Simulation summary

Formula; Space group; System; Functional; Remark; Result
Mo₅Se₉Te; Cm; -; rev-vdW-DF2; -; mh* (harmonic average over directions) 1.048 mₑ
Al₂MoO₆; P4₂/mnm; -; r2SCAN-L; -; mh* (harmonic average over directions) 1.819 mₑ
Be₂Ge₂PSbAs₂; C2; -; DFT-PBEsol; doubtful: the gap is so narrow that the bands may be inverted; mh* (harmonic average over directions) 0.150 mₑ
HfTeH₂; R3m; -; MS0; -; mh* (harmonic average over directions) 0.267 mₑ
Nb₂FePtSn₂; I-42d; -; DFT-r2SCAN; -; "mh* (harmonic average over directions) 1.085 mₑ; polycrystalline shear modulus in the Voigt-Reuss-Hill approximation 72.40 GPa; Young's modulus E in the Hill approximation 190.3 GPa; elastic constant C11 277.4 GPa; elastic constant C12 122.9 GPa; elastic constant C13 114.7 GPa"
Sn2PtS6; C2/m; sheet, 1 layer; rev-vdW-DF2; -; mh* (harmonic average over directions) 0.543 mₑ
Al₅P₂AsSb₂; R3m; -; DFT-r2SCAN; -; mh* (harmonic average over directions) 0.295 mₑ
MgCdZnTe3; Cm; -; DFT-r2SCAN; -; mh* (harmonic average over directions) 0.336 mₑ
Lu₂ZrTiO₇; Imma; -; DFT-r2SCAN; -; "mh* (harmonic average over directions) 1.131 mₑ; median energy of optical transitions 8.236 eV"
Ca₄Al₃GaO₁₀; Cm; -; DFT-PBEsol; doubtful; mh* (harmonic average over directions) 1.286 mₑ
Mg₂Hg₂STe₃; Pm; -; DFT (LDA); doubtful: the gap is so narrow that the bands may be inverted; mh* (harmonic average over directions) 0.146 mₑ
MoInO₄; Cmmm; -; DFT-HSE06; -; "mh* (harmonic average over directions) 1.402 mₑ; max. atomic spin moment ms 0.632 μB"
Sc₂AsPO₆; R3m; -; SOGGA11; doubtful; mh* (harmonic average over directions) 7.342 mₑ
PbTiO₃; P2₁/m; -; r2SCAN+D3(BJ); doubtful; mh* (harmonic average over directions) 1.188 mₑ
Mg₂Zn₃SSe₄; Cm; -; DFT-r2SCAN; -; mh* (harmonic average over directions) 0.444 mₑ
Al5P3As2; C2; -; DFT-r2SCAN; -; mh* (harmonic average over directions) 0.329 mₑ
GaAl₄P₂As₃; Imm2; -; DFT-PBEsol; -; "mh* (harmonic average over directions) 0.265 mₑ; polycrystalline shear modulus in the Voigt-Reuss-Hill approximation 42.77 GPa; Young's modulus E in the Hill approximation 108.3 GPa; ν_VRH 0.267; HV (empirical estimate) 6.458 GPa"
SrCaY₄O₈; F-43m; -; LAK; -; mh* (harmonic average over directions) 1.674 mₑ
Sc2O2ClBr; Pmm2; -; HSE06+D3; doubtful; mh* (harmonic average over directions) 1.590 mₑ
InSbSSe₂; P3m1; -; revTPSS; -; mh* (harmonic average over directions) 0.503 mₑ
Cd₂Zn₂Hg₂S₅Te; P1; -; DFT-r2SCAN; -; "mh* (harmonic average over directions) 0.285 mₑ; energy relative to the composition-weighted average of Cd₂Zn₄S₅Te and Cd₂Hg₄S₅Te in their P3 forms 3.595 meV/atom"
SnPtO4; C2/m; sheet, 1 layer; rVV10; doubtful; mh* (harmonic average over directions) 1.720 mₑ
Ba₂Bi₃SbO₈; Cm; -; rev-vdW-DF2; -; "mh* (harmonic average over directions) 1.291 mₑ; energy relative to the composition-weighted average of BaBi₂O₄ and BaSb₂O₄ in their C2/m forms 0.354 meV/atom"
BeZnCd₄Te₆; Cm; -; EV93; -; mh* (harmonic average over directions) 0.307 mₑ
AsSeCl; C2/m; 2D slab, 1L; r2SCAN+D3(BJ); -; mh* (harmonic average over directions) 0.771 mₑ
Hf₄PdPtNi₂Si₄; Pm; -; LAK; -; "mh* (harmonic average over directions) 0.578 mₑ; energy relative to the composition-weighted average of Hf₂PtNiSi₂ and Hf₂PdNiSi₂ in their R3m forms 0.349 meV/atom"
Sr₂Sn₃O₈; C2/m; -; DFT-PBEsol; doubtful; mh* (harmonic average over directions) 5.080 mₑ
ThOHCl; R-3m; -; TM; -; mh* (harmonic average over directions) 0.947 mₑ
Bi₂SSe₂; R3m; 2D slab, 3 monolayers; r2SCAN+D3(BJ); -; mh* (harmonic average over directions) 3.775 mₑ
Na₄AlGaF₁₀; C2/m; -; AM05; doubtful; mh* (harmonic average over directions) 4.073 mₑ
BiTeCl; P63mc; sheet, 1 layer; r2SCAN+D3(BJ); -; mh* (harmonic average over directions) 1.310 mₑ
ZrSe2I2; C2/m; -; r2SCAN+SOC; -; mh* (harmonic average over directions) 1.037 mₑ